compound, symmetry, system, theory, remark, result
monoclinic HfO2, P21/c, "Ca on Hf's site next to interstitial Cu, charge +1, atom: Ca with 7 O at 2.20 to 2.38 Å and 1 Cu at 2.56 Å, part of the defect", r2SCAN ΔSCF, "such values missed their lab check, which had only other elements", Ca 2p XPS chemical shift vs. Ca on the Hf site (q = -2) 0.67 eV; Ca 2p initial-state CLS vs. Ca_Hf (q = -2) 0.80 eV; final-state screening term in ΔEB(Ca 2p) relative to Ca_Hf(q = -2) -0.13 eV
alpha-aluminium oxide, -, "substitutional Ca impurity at the Al site next to an O monovacancy, charge -1, atom: Ca with 5 O at 2.10 to 2.43 Å, part of the defect", PBEsol ΔSCF on r2SCAN geometries, "such values missed their lab check, which had only other elements", Ca 2p XPS chemical shift vs. Ca on the Al site (q = -1) 0.00 eV